Computed values

Task: estimate the LDA result for PtHfS2 (space group R-3m).
Answer: N(E) within ~0.2 eV of EF 0.630 states/eV per atom and mean Fermi speed 4.220 10⁵ m/s

Task: estimate the GGA-PBEsol result for VHfWO6 (space group P2).
Answer: N(E) within ~0.2 eV of EF 0.254 states/eV per atom, spin polarization P close to the Fermi level 14.96 % and maximum spin magnetic moment on a single atom 0.992 μB